the gas-phase reaction Si(OCH3)3(CH2CH2CH3) + Si(OH)3(Si(OH)3) → Si(OCH3)2(Si(OH)3)(CH2CH2CH3) + Si(OH)3(OCH3) (second reactant: a molecular model of an oxygen vacancy, which is an Si-Si bond; surface modeled: silica) was studied in r2SCAN-D4//ωB97X-D3(BJ) (remark: not checked against measurements), where its activation enthalpy at 298 K relative to the separated reactants on the singlet surface equals 113.8 kJ mol⁻¹.
the gas-phase reaction Rh(EtCp)(cod) → Rh(CH3)(cod) + cyclo[C(CH2)CHCHCHCH] (cod: 1,5-cyclooctadiene) was studied in optB88-vdW//PBE0-D3(BJ) (remark: the same calculation in ωB97M-V missed its lab check on main-group barriers; the saddle lies below the separated products; a bond opens before this saddle, over an unknown barrier), where its enthalpy of activation at 298 K for a single step equals 241.3 kJ mol⁻¹.
Within r2SCAN-D4//ωB97X-D3(BJ), the gas-phase addition OsO4 + HCHO → OsO2(HCOO)(OH) (remark: not checked against measurements) is found to have an activation enthalpy at 298 K relative to the separated reactants on the singlet surface of 64.9 kJ mol⁻¹.
Within ωB97M-V//PBE0-D3(BJ) in PySCF, the gas-phase reaction SiBr3N(CH3)2 → CH3NCH2 + SiHBr3 (remark: this method missed its lab check on main-group barriers) is found to have an enthalpy of activation at 298 K for a single step of 309.1 kJ mol⁻¹.
Within r2SCAN-D4//PBE0-D3(BJ), the gas-phase reaction TiCl4 + HF → TiFCl3 + HCl (remark: not checked against measurements; the barrier from the reactants' complex may be much higher) is found to have a ΔH^‡ at 298 K for one step, referenced to isolated reactants of 16.7 kJ mol⁻¹.
Within r2SCAN-D4//ωB97X-D3(BJ), the gas-phase protolysis Ir(EtCp)(cod) + HCOOH → Ir(HCOO)(cod) + EtCpH (EtCpH: 1-ethylcyclopentadiene, cod: 1,5-cyclooctadiene) (remark: the same calculation in ωB97M-V missed its lab check on activation energies; the saddle lies below the separated products) is found to have an activation enthalpy at 298 K relative to the separated reactants on the singlet surface of 59.0 kJ mol⁻¹.
the gas-phase silylation Ni(CH2CHCH2)2 + Si2H6 → Ni(CH2CHCH2)(SiH3) + SiH3CH2CHCH2 was studied in r2SCAN-D4//ωB97X-D3(BJ) (remark: not checked against measurements; the saddle lies below the separated products), where its activation enthalpy at 298 K relative to the separated reactants on the singlet surface equals 1.4 kJ mol⁻¹.
Within CCSD(T)//ωB97X-D3(BJ), the gas-phase reaction SiCl(CH3)3 + cyclo[OSiH2OSiH2] → Si(CH3)3(OSiH2OSiH2Cl) (second reactant: a molecular model of a siloxane ring of two Si; surface modeled: silica) (remark: not checked against measurements) is found to have an activation enthalpy at 298 K relative to the separated reactants on the singlet surface of 73.7 kJ mol⁻¹.
the gas-phase silylation WH2Cp2 + Si2H6 → WH(SiH3)Cp2 + SiH4 was studied in ωB97M-V//ωB97X-D3(BJ) (remark: not checked against measurements; a lower saddle may exist), where its activation enthalpy at 298 K relative to the separated reactants on the singlet surface equals 185.0 kJ mol⁻¹.
the gas-phase reaction Ir(thd)(CO)2 + H2 → IrH(CO)2 + Hthd (thd: 2,2,6,6-tetramethyl-3,5-heptanedionato) was studied in PBE0-D3(BJ) (remark: not checked against measurements; the saddle lies below the separated products; oxidative addition wasn't searched), where its ΔH^‡ at 298 K for one step, referenced to isolated reactants equals 124.9 kJ mol⁻¹ and its Eyring activation entropy of one step at 298 K and 1 bar, with separated reactants as reference equals -99 J/(mol K).
Within PBE0-D3(BJ)//ωB97X-D3(BJ), the SiH(CH2)(CH3)2 + OH abstraction channel of the gas-phase O + SiH(CH3)3 reaction (remark: the same calculation in ωB97M-V missed its lab check on activation energies) is found to have an activation enthalpy at 298 K relative to the separated reactants on the triplet surface of -1.3 kJ mol⁻¹.
Within r2SCAN-D4//ωB97M-V, the gas-phase reaction SbI3 + NH3 → SbI2(NH2) + HI (remark: not checked against measurements; the saddle lies below the separated products; the barrier from the reactants' complex may be much higher) is found to have a ΔH^‡ at 298 K for one step, referenced to isolated reactants of 61.3 kJ mol⁻¹.
Within CCSD(T)//ωB97X-D3(BJ), the gas-phase silylation Al(CH3)2Cl + SiH4 → Al(SiH3)(CH3)2 + HCl (remark: not checked against measurements) is found to have an activation enthalpy at 298 K relative to the separated reactants on the singlet surface of 174.6 kJ mol⁻¹.
Within r2SCAN-D4//PBE0-D3(BJ), the gas-phase reaction Sn(NEtMe)4 + H2O → Sn(NEtMe)3(OH) + HNEtMe (remark: not checked against measurements; the reactants first form a complex; the barrier from the reactants' complex may be much higher) is found to have a ΔH^‡ at 298 K for one step, referenced to isolated reactants of -18.5 kJ mol⁻¹.
Within ωB97M-V//PBE0-D3(BJ), the gas-phase reaction V(NEtMe)4 + HF → VF(NEtMe)3 + HNEtMe (remark: not checked against measurements; the reactants first form a complex; the barrier from the reactants' complex may be much higher) is found to have a ΔH^‡ at 298 K for one step, referenced to isolated reactants of -34.1 kJ mol⁻¹, an activation Gibbs energy ΔG‡ at 298 K and 1 bar for a single step, with separated reactants as the zero of energy of 16 kJ mol⁻¹, an activation Gibbs energy ΔG‡ at 500 K and 1 bar for a single step, with separated reactants as the zero of energy of 50 kJ mol⁻¹ and an activation Gibbs energy ΔG‡ at 700 K and 1 bar for a single step, with separated reactants as the zero of energy of 83 kJ mol⁻¹.
the gas-phase oxidative addition WCp2 + H2O → WHCp2(OH) was studied in PBE0-D3(BJ)//ωB97X-D3(BJ) (remark: the same calculation in ωB97M-V missed its lab check on activation energies; strong spin-orbit coupling is left out), where its activation enthalpy at 298 K relative to the separated reactants on the triplet surface equals 120.5 kJ mol⁻¹.
the gas-phase reaction MoOCl4 + SiCl(OSiH3)3 → Mo(OSi(OSiH3)3)Cl5 (second reactant: a molecular model of a chloride; surface modeled: silica) was studied in ωB97M-V//ωB97X-D3(BJ) (remark: not checked against measurements), where its activation enthalpy at 298 K relative to the separated reactants on the singlet surface equals 118.9 kJ mol⁻¹.
the gas-phase protolysis Pt(CH2CHCH2)2 + HCOOH → Pt(CH2CHCH2)(HCOO) + CH3CHCH2 was studied in ωB97M-V//ωB97X-D3(BJ) (remark: this method missed its lab check on activation energies; part of the path wasn't followed, so the barrier may be higher), where its activation enthalpy at 298 K relative to the separated reactants on the singlet surface equals 53.5 kJ mol⁻¹.
the gas-phase reaction SiMeCl3 + HF → SiFCl3 + CH4 was studied in r2SCAN-D4//PBE0-D3(BJ) (remark: not checked against measurements; the barrier from the reactants' complex may be much higher), where its ΔH^‡ at 298 K for one step, referenced to isolated reactants equals 149.5 kJ mol⁻¹.
the gas-phase reaction Ir(MeCp)(C2H4)2 + NH3 → Ir(NH2)(C2H4)2 + MeCpH was studied in PBE0-D3(BJ) (remark: not checked against measurements; the saddle lies below the separated products; the barrier from the reactants' complex may be much higher), where its ΔH^‡ at 298 K for one step, referenced to isolated reactants equals 147.8 kJ mol⁻¹ and its Eyring activation entropy of one step at 298 K and 1 bar, with separated reactants as reference equals -168 J/(mol K).
the gas-phase reaction Al(dmap)I2 → Al(CH3N(CH2)CH3)I2 + CH3CHO (dmap: 1-dimethylamino-2-propoxide) was studied in ωB97M(2)//PBE0-D3(BJ) (remark: the same calculation in ωB97M-V missed its lab check on main-group barriers; the saddle lies below the separated products), where its enthalpy of activation at 298 K for a single step equals 266.6 kJ mol⁻¹.
Within r2SCAN-D4//ωB97X-D3(BJ), the gas-phase protolysis Mo(N(CH3)2)4 + HCl → Mo(N(CH3)2)3Cl + HN(CH3)2 (remark: the same calculation in ωB97M-V missed its lab check on activation energies) is found to have an activation enthalpy at 298 K relative to the separated reactants on the singlet surface of -5.2 kJ mol⁻¹.
Within ωB97M-V//ωB97X-D3(BJ), GeCl4 + SiH2Cl2 → GeHCl3 + SiHCl3 (gas-phase ligand exchange) (remark: not checked against measurements) is found to have an activation enthalpy at 298 K relative to the separated reactants on the singlet surface of 167.7 kJ mol⁻¹.
Within ωB97M(2)//PBE0-D3(BJ), the gas-phase reaction Ge(OiPr)2 → GeH(OiPr) + Me2CO (remark: not checked against measurements; the saddle lies below the separated products) is found to have a ΔH‡ (298 K), one step of 135.5 kJ mol⁻¹.